First-principles data

Te3MoO12 in P4/mmm
functional: PBEsol
remark: doubtful
mean density of states in a window of roughly ±0.4 eV centred on EF: 0.065 states/eV per atom